Calculated properties

Formula	Space group	Case	Functional	Remark	Result
HfZrO4	Pc	W on Hf's site, polar orthorhombic phase, Hf and Zr in alternate (001) planes, charge +1, spin 1/2, about C1 symmetry, nucleus: Hf with 7 O at 2.02 to 2.26 Å, 3.79 Å from the atom with the most spin	PBEsol on HSE06 geometries	-	net spin on the atom (in its Voronoi cell) 0.005 electrons
wurtzite zinc oxide	-	Va_Zn-F_O complex, net spin 2 μB at charge +1 and 1 μB at charge 0	HISS	such values missed their lab check	vertical emission energy if radiative (electron capture at charge +1) 1.47 eV; vertical photoionization energy (hole release from charge +1) 1.99 eV
Mg-Si co-doped h-BN-like AlN (16.7% Mg, 16.7% Si of cation sites), constrained to be planar	-	clamped to the wurtzite phase's (0001) plane at -2% biaxial strain, one quasi-random Al32Mg8Si8N48 cell	LDA	not checked against measurements	lattice constant a 3.038 Å; lattice constant c 4.564 Å
amorphous oxide with a metal composition of In:Ga:Zn = 2:1:3	-	O atom (of a hydroxyl; neighbours Zn at 1.99 Å (which has 4 O), Zn at 2.13 Å (4 O), Zn at 2.16 Å (5 O); H at 0.987 Å; 0.99 Å from the defect) at interstitial H (charge +1; as a hydroxyl; nearest metals Zn at 2.3 Å, Zn at 2.5 Å, Zn at 2.5 Å, Zn at 2.6 Å and Ga at 2.8 Å)	LAK with a full core hole on r2SCAN geometries	such values missed their lab check; a learned potential made the glass	shift of the onset of the O K-edge absorption (relative to the same atom without the defect) 1.98 eV; shift of the centroid of the O K-edge absorption (relative to the same atom without the defect) 0.87 eV
bare InP(110)	-	etch step CF4(g) → CF3 (on 1 P) + F (on 1 In) (CF4 breaking its C-F bond), 1.47 nm² cell	r2SCAN+rVV10	not checked against measurements	adsorption energy before reaction (negative if bound) -0.25 eV; reaction energy (from the separated reactants to the product) -0.54 eV
amorphous oxide with a metal composition of In:Ga:Zn = 4:2:3	-	Zn atom (bonded to 5 O; 2.59 Å from the defect) at an O vacancy with one H 3.5 Å away (charge -1; as H on metal; the missing O was bonded to 3 In and 1 Zn; the metals nearest to the vacant site are In at 1.9 Å, In at 2.2 Å, In at 2.2 Å, In at 2.4 Å and Zn at 2.9 Å)	LAK on r2SCAN geometries	such values missed their lab check; a learned potential made the glass; it may ionize in a larger cell; metals trap two of the electrons, and in HSE06 such forms are almost never as stable as charge +1	quadrupole coupling C_Q of ⁶⁷Zn 14.4 MHz
amorphous SiBCN network in which 8% of the atoms are hydrogen (simulation cell Si28B24N54C8H10)	-	reaction B-N + CH3OH → B-OCH3 + H-N of one molecule with one B-N bond, at one 1.46 Å bond picked for a low transition state, with the attacked B bonded to 2 N and 1 C, and the leaving N to 1 B and 2 Si at angles of 109° and 114° to the bond, with the molecule beside it, before it reacts	r2SCAN+rVV10	the glass is a bond-switching model	distance from the attacked B to the leaving N 1.51 Å; distance from the attacked B to the molecule's O 1.73 Å; distance from the molecule's O to the transferred H 0.99 Å; distance from the leaving N to the transferred H 3.31 Å
interstitial O near the interface of Al2O3 on As-terminated In0.5Ga0.5As(001)	-	5.2 Å into the amorphous Al2O3 from interface 2, the lower As-terminated (001) face of In0.5Ga0.5As against Al2O3, bonded to 3 Al at charge -2, Fermi level at the VBM of In0.5Ga0.5As, against O2 molecules	HISS	one site in one model; not checked against measurements	formation energy (charge -2) -2.68 eV
Al(dmap)I2 adsorbed on Al-terminated NiAl(100)	-	dmap: 1-dimethylamino-2-propoxide	optB88-vdW//rev-vdW-DF2	the same calculation in rev-vdW-DF2 missed its lab check; some starts fell apart, so it may be short-lived	adsorption energy (negative if bound) -3.07 eV; formation energy (against Al(s), CH4(g), H2O(g), NH3(g), HI(g) and H2(g)) -2.62 eV
gaseous BBr3(NHMe2)	-	name: tribromo(dimethylamine)boron	ωB97X-D3(BJ)	-	Hirshfeld charge on the B atom 0.04 e; least positive Hirshfeld charge on one Br atom -0.15 e; most positive Hirshfeld charge on one Br atom -0.14 e; Hirshfeld charge on the dimethylamine ligand 0.40 e
pristine monoclinic ZrO2(-111)	-	O atom (bonded to C; 2.9 Å above the adsorbate-free surface's top heavy atom; one of 2 alike) of intact adsorbed W(CO)6, coverage 0.75 per nm²	r2SCAN on r2SCAN+rVV10 geometries	-	Bader charge of O (ground state) -1.16 e; Bader charge of O (with the core hole, counting its charge) -0.69 e; adsorbate's gain of Bader electrons with the core hole (which overstates the charge transfer) 0.14; range of the initial-state O 1s shifts over the like atoms (highest less lowest) 0.20 eV
a single Nb adatom on bare GaN(10-10)	-	unreacted with the surface	r2SCAN+rVV10	this method missed its lab check; the intact adatom is only metastable	binding energy against the free atom (positive if bound) 4.76 eV
interstitial H in a non-crystalline In-Hf-Zn mixed oxide (In:Hf:Zn = 3:1:2 by moles of metal)	-	charge -1, with H bonded to Zn at 1.64 Å, In at 1.94 Å, and 2.74 Å from the nearest O	r²SCAN	a learned potential made the glass; this method's wavenumbers just missed their lab check	highest harmonic wavenumber of H 1633 cm-1; Bader charge of H -0.47 e
tetragonal P4mm PbZr0.5Ti0.5O3(001) slab between two Ni-terminated NiAl(001) contacts held at the same potential	-	16 cation planes thick, ending in (Zr,Ti)O2 below and PbO above, ordered alloy, CsCl-type NiAl strained to fit the film, abrupt single-domain model, at the top electrode	RPBE on r2SCAN+rVV10 geometries	the same calculation in r2SCAN+rVV10 missed its lab check; carriers spilled into the film in r2SCAN+rVV10, so barriers and fields reflect a pinned band edge, not the interface; includes any change in the interface's bonding	change in the electron barrier on polarization switching (pointing away from the electrode minus toward it) 0.90 eV
MgZnO2(Pmc21):Si_Zn 6.25%, 1.3×10²¹ cm⁻³	-	ordered alloy, periodic array of neutral dopants, at the undoped r2SCAN lattice, no spin-orbit coupling	TASK on r2SCAN geometries	the same calculation in HSE06 missed its lab check	optical effective mass along a (undoped host with as many electrons in rigid bands) 0.585 m_e; optical effective mass along b (undoped host with as many electrons in rigid bands) 0.621 m_e; optical effective mass along c (undoped host with as many electrons in rigid bands) 0.593 m_e
single-silanol-terminated (101) surface of α-cristobalite SiO2 with a hydroxyl density of 4.9 nm⁻²	-	etch step (*O)SiF2(CH3) + HF(g) + NH3(g) → *OH + NH3(g) + SiF3(CH3)(g) (HF breaking the last Si-O back bond, with NH3 as the proton's relay), 1.63 nm² cell	r2SCAN+rVV10	the saddle covers only a later part of the step	Si-F distance at the transition state (a bond that the reaction forms) 1.59 Å; N-H distance at the transition state (a bond that the reaction forms) 1.02 Å; O-H distance at the transition state (a bond that the reaction forms) 1.36 Å; F-H distance at the transition state (a bond that the reaction breaks) 2.33 Å; N-H distance at the transition state (a bond that the reaction breaks) 1.17 Å; Si-O distance at the transition state (a bond that the reaction breaks) 2.37 Å
gaseous Ru(CO)2(tBu-dad)	-	name: dicarbonyl(1,4-di-tert-butyl-1,4-diazabutadiene)ruthenium	ωB97M-V//ωB97X-D3(BJ)	a ground state's spin is unsure	N 2p share of the orbital emptied by vertical ionization 48 %; C 2p share of the orbital emptied by vertical ionization 41 %; share of the orbital emptied by vertical ionization that lies outside the free atoms' occupied shells 5 %; root-mean-square radius of the orbital emptied by vertical ionization 2.1 Å
wurtzite GaN with Mg on 12.5% of the cation sites and Sn on 12.5% of the cation sites	-	stress-free, one quasi-random Ga36Mg6Sn6N48 cell	r²SCAN	not checked against measurements	longitudinal sound speed along c at open circuit 7.59 km/s
Ru substituting for Cu at the Σ5 (310)[001] symmetric tilt grain boundary in fcc Cu	-	one Ru atom per 0.20 nm² of boundary, pulled along its normal at 0 K with the lateral lattice held, 40-site bicrystal 3.6 Å across at its narrowest with boundaries 12 Å apart, strain counted from the clean bicrystal's length	r²SCAN	-	distance between the Cu-Ru neighbours that the load stretches most (at 0% strain) 2.88 Å; radius of the largest void, to the nearest nucleus (at 0% strain) 2.0 Å
4-layer GaSe stack with AbbA BccB AbbA BaaB stacking	-	sites lettered from the bottom, anions in capitals	rev-vdW-DF2	not checked against measurements; sensitive to the choice of valence shells	spacing between the facing atomic planes of layers 1 and 2 (from the bottom) 3.212 Å; spacing between the facing atomic planes of layers 2 and 3 (from the bottom) 3.208 Å; spacing between the facing atomic planes of layers 3 and 4 (from the bottom) 3.253 Å
interstitial Si near the interface of HfO2/SiO2 on Si(001)	-	1.3 Å into the amorphous HfO2 from interface 2, the first interface of SiO2 with HfO2, bonded to 1 Hf + 3 O at charge +2, bonded to 3 O + 1 Si at charge 0	TASK	one site in one model; includes a wider rearrangement of the stack; its depth differs with its charge; the same calculation in HSE06 missed its lab check	effective correlation energy U (charge +1) 0.00 eV
RuCl2(CO)3* dissociation to RuCl2(CO)2* and CO* on the Al-terminated RuAl(100) surface at a precoverage of 13.0 H nm⁻²	-	1.07 nm² cell	rev-vdW-DF2	this method missed its lab check on clean surfaces' barriers; the layer rearranges into a higher form than its reference, and a lower one may exist; it may split as it lands; the barrier may be too high, as the path starts above the reactants' lowest state	activation barrier from the adsorbed reactant 0.72 eV
gaseous S(OEt)2	-	name: diethoxosulfur	ωB97M-V//ωB97X-D3(BJ)	not checked against measurements	vertical ionization energy 8.51 eV; adiabatic ionization energy 7.87 eV; adiabatic electron affinity 0.04 eV; anion vertical detachment energy 2.56 eV
gaseous CrCl2	-	name: chromium dichloride	binary-encounter-Bethe (BEB) theory on G0W0 levels//ωB97X-D3(BJ)	not checked against measurements	total electron-impact ionization cross section at 12 eV 0.164 Å²; total electron-impact ionization cross section at 15 eV 1.71 Å²; total electron-impact ionization cross section at 20 eV 4.17 Å²; total electron-impact ionization cross section at 30 eV 7.29 Å²; total electron-impact ionization cross section at 50 eV 9.79 Å²; total electron-impact ionization cross section at 70 eV 10.3 Å²